First-principles data

According to GGA-PBEsol, CsRbSc2O4 (P-6m2) has a bulk modulus of 104 GPa.

According to HSE, Zn3V2O8 (P-1) has a formation energy of -2.02 eV/atom.

According to r²SCAN, InGa5P3As3 (P3m1) has a formation energy of -0.44 eV/atom.

According to LDA, CdHfN2 (R-3m) has a calculated band gap of 1.90 eV.

According to PET-MAD-S 1.6 (machine-learned potential), V4SiSnC2 (P-6m2) has a lowest optical phonon at the zone centre (negative if imaginary) of 100.3 cm⁻¹.

At the LDA level, 3R-molybdenum(IV) telluride (-1.5% (0001) biaxial strain) shows an energy relative to the unstrained cell of 5.675 meV/atom and a mean in-plane stress, positive in tension of -2.498 GPa.

At the HSE level, Y2S3 (Fddd) shows a calculated band gap of 2.74 eV. Experimentally, Y2S3 (monoclinic, P21/m) has a band gap of 2.58 eV.

According to LDA, V (P6/mmm) has a density of states within about 0.2 eV of the Fermi level of 1.120 states/eV per atom and a mean Fermi velocity of 3.801 10⁵ m/s.

According to optB86b-vdW, LuAl (Pm-3m) (uniaxial strain ∥ [001]: -1.6%) has a density of states within about 0.2 eV of the Fermi level of 0.410 states/eV per atom, a mean Fermi velocity of 6.358 10⁵ m/s, an energy relative to the unstrained cell of 0.470 meV/atom and a uniaxial stress, positive in tension of -0.580 GPa.

At the r²SCAN level, Pb3ZnSTe3 (Amm2) (remark: doubtful) shows a mean lattice thermal conductivity at 300 K of 0.622 W/(m K) and a mean lattice thermal conductivity at 300 K with a single isotope of each element of 0.625 W/(m K).

According to PET-OMat-S (machine-learned potential), Ca4TeSI2 (P2/m) has a lowest optical phonon at the zone centre (negative if imaginary) of 54.99 cm⁻¹.

According to rVV10, MgGeO3 (magnesium metagermanate) (P21/m) has a lowest optical phonon at the zone centre (negative if imaginary) of 85.12 cm⁻¹.